Simulation summary

compound; symmetry; theory; result
AlB2-type TaB2; P6/mmm; DFT (r2SCAN); "transport spin polarization (negative if minority spins dominate) 0.00 %; lowest intraband plasma frequency over all polarization directions 9.35 eV; maximum plasma frequency over all directions 9.65 eV; bulk resistivity times mean free path, ρ0λ 5.8 10⁻¹⁶ Ω m²; ρ × λ (best axis) 5.6 10⁻¹⁶ Ω m²; ρλ figure of merit along the least favorable axis 5.9 10⁻¹⁶ Ω m²"
MoON; Pmn21; DFT (r2SCAN); "transport spin polarization (negative if minority spins dominate) 0.00 %; lowest intraband plasma frequency over all polarization directions 1.90 eV; maximum plasma frequency over all directions 4.20 eV; bulk resistivity times mean free path, ρ0λ 16.9 10⁻¹⁶ Ω m²; ρ × λ (best axis) 10.1 10⁻¹⁶ Ω m²; ρλ figure of merit along the least favorable axis 48.3 10⁻¹⁶ Ω m²"
TiScY; P63/mmc, hexagonal; DFT (r2SCAN); "transport spin polarization (negative if minority spins dominate) 0.00 %; lowest intraband plasma frequency over all polarization directions 0.89 eV; maximum plasma frequency over all directions 1.92 eV; bulk resistivity times mean free path, ρ0λ 33.0 10⁻¹⁶ Ω m²; ρ × λ (best axis) 24.7 10⁻¹⁶ Ω m²; ρλ figure of merit along the least favorable axis 101.1 10⁻¹⁶ Ω m²"
TiNaS2; P63/mmc, hexagonal; DFT (r2SCAN); "transport spin polarization (negative if minority spins dominate) 0.00 %; lowest intraband plasma frequency over all polarization directions 0.06 eV; maximum plasma frequency over all directions 2.07 eV; bulk resistivity times mean free path, ρ0λ 49.1 10⁻¹⁶ Ω m²; ρ × λ (best axis) 32.8 10⁻¹⁶ Ω m²; √⟨v_F²⟩ 2.77 10⁵ m/s"
Ta2Ca3Si; P4/nmm, tetragonal; DFT (r2SCAN); "transport spin polarization (negative if minority spins dominate) 0.00 %; lowest intraband plasma frequency over all polarization directions 1.61 eV; maximum plasma frequency over all directions 3.10 eV; bulk resistivity times mean free path, ρ0λ 25.3 10⁻¹⁶ Ω m²; ρ × λ (best axis) 19.9 10⁻¹⁶ Ω m²; ρλ figure of merit along the least favorable axis 55.1 10⁻¹⁶ Ω m²"
ordered Ba0.5Ca0.5N2; C2/m, monoclinic; DFT (r2SCAN); "transport spin polarization (negative if minority spins dominate) 0.00 %; lowest intraband plasma frequency over all polarization directions 0.34 eV; maximum plasma frequency over all directions 0.83 eV; bulk resistivity times mean free path, ρ0λ 324.7 10⁻¹⁶ Ω m²; ρ × λ (best axis) 198.7 10⁻¹⁶ Ω m²; ρλ figure of merit along the least favorable axis 694.6 10⁻¹⁶ Ω m²"
GeSb2; P-3m1, trigonal; r2SCAN+rVV10; "transport spin polarization (negative if minority spins dominate) 0.00 %; √⟨v_F²⟩ 9.92 10⁵ m/s; lowest intraband plasma frequency over all polarization directions 5.77 eV; bulk resistivity times mean free path, ρ0λ 12.7 10⁻¹⁶ Ω m²; ρ × λ (best axis) 12.1 10⁻¹⁶ Ω m²; ρλ figure of merit along the least favorable axis 14.4 10⁻¹⁶ Ω m²"
YTe2S; Cmcm, orthorhombic; r2SCAN+rVV10; "transport spin polarization (negative if minority spins dominate) 0.00 %; √⟨v_F²⟩ 17.52 10⁵ m/s; lowest intraband plasma frequency over all polarization directions 0.31 eV; bulk resistivity times mean free path, ρ0λ 18.8 10⁻¹⁶ Ω m²; ρ × λ (best axis) 12.1 10⁻¹⁶ Ω m²; unscreened plasma frequency along a 8.10 eV"
Lu2PSe; I41/amd, tetragonal; r2SCAN+rVV10; "transport spin polarization (negative if minority spins dominate) 0.00 %; √⟨v_F²⟩ 8.33 10⁵ m/s; lowest intraband plasma frequency over all polarization directions 4.03 eV; bulk resistivity times mean free path, ρ0λ 18.3 10⁻¹⁶ Ω m²; ρ × λ (best axis) 16.2 10⁻¹⁶ Ω m²; ρλ figure of merit along the least favorable axis 24.4 10⁻¹⁶ Ω m²"
BaNb3O6; P-62m; DFT (r2SCAN); "transport spin polarization (negative if minority spins dominate) 0.00 %; lowest intraband plasma frequency over all polarization directions 0.09 eV; maximum plasma frequency over all directions 2.37 eV; bulk resistivity times mean free path, ρ0λ 42.2 10⁻¹⁶ Ω m²; ρ × λ (best axis) 28.2 10⁻¹⁶ Ω m²; √⟨v_F²⟩ 2.88 10⁵ m/s"
AlAu3; Pm-3m, cubic; DFT (r2SCAN); "transport spin polarization (negative if minority spins dominate) 0.00 %; lowest intraband plasma frequency over all polarization directions 8.62 eV; maximum plasma frequency over all directions 8.62 eV; bulk resistivity times mean free path, ρ0λ 8.5 10⁻¹⁶ Ω m²; ρ × λ (best axis) 8.5 10⁻¹⁶ Ω m²; ρλ figure of merit along the least favorable axis 8.5 10⁻¹⁶ Ω m²"
Ga9Co3Lu2; Cmcm, orthorhombic; DFT (r2SCAN); "transport spin polarization (negative if minority spins dominate) 0.00 %; lowest intraband plasma frequency over all polarization directions 2.30 eV; maximum plasma frequency over all directions 3.40 eV; bulk resistivity times mean free path, ρ0λ 23.1 10⁻¹⁶ Ω m²; ρ × λ (best axis) 18.7 10⁻¹⁶ Ω m²; ρλ figure of merit along the least favorable axis 39.1 10⁻¹⁶ Ω m²"
NiTiGe; Pnma, orthorhombic; DFT (r2SCAN); "transport spin polarization (negative if minority spins dominate) 0.00 %; lowest intraband plasma frequency over all polarization directions 0.72 eV; maximum plasma frequency over all directions 1.18 eV; bulk resistivity times mean free path, ρ0λ 122.9 10⁻¹⁶ Ω m²; ρ × λ (best axis) 83.4 10⁻¹⁶ Ω m²; ρλ figure of merit along the least favorable axis 195.9 10⁻¹⁶ Ω m²"
InCd; P4/mmm, tetragonal; r2SCAN+rVV10; "transport spin polarization (negative if minority spins dominate) 0.00 %; √⟨v_F²⟩ 16.07 10⁵ m/s; lowest intraband plasma frequency over all polarization directions 9.83 eV; bulk resistivity times mean free path, ρ0λ 7.3 10⁻¹⁶ Ω m²; ρ × λ (best axis) 6.8 10⁻¹⁶ Ω m²; ρλ figure of merit along the least favorable axis 8.5 10⁻¹⁶ Ω m²"
LiHf3N4; Pm-3m; DFT (r2SCAN); "transport spin polarization (negative if minority spins dominate) 0.00 %; lowest intraband plasma frequency over all polarization directions 5.35 eV; maximum plasma frequency over all directions 5.35 eV; bulk resistivity times mean free path, ρ0λ 17.7 10⁻¹⁶ Ω m²; ρ × λ (best axis) 17.7 10⁻¹⁶ Ω m²; ρλ figure of merit along the least favorable axis 17.7 10⁻¹⁶ Ω m²"
Hf2Si3; I-4m2, tetragonal; r2SCAN+rVV10; "transport spin polarization (negative if minority spins dominate) 0.00 %; √⟨v_F²⟩ 4.56 10⁵ m/s; lowest intraband plasma frequency over all polarization directions 2.11 eV; bulk resistivity times mean free path, ρ0λ 29.2 10⁻¹⁶ Ω m²; ρ × λ (best axis) 25.0 10⁻¹⁶ Ω m²; ρλ figure of merit along the least favorable axis 44.3 10⁻¹⁶ Ω m²"